Computed values

Crystal & Space group & Functional & Remark & Result \\
\hline
FLi3O4S & P-43m, No. 215 & B3LYP & - & computed bandgap 8.86 eV \\
GeSe & P63mc & HSE & doubtful: it includes the strain energy of another functional's geometry & total-energy difference E − E_Pmma 178.7 meV atom⁻¹ \\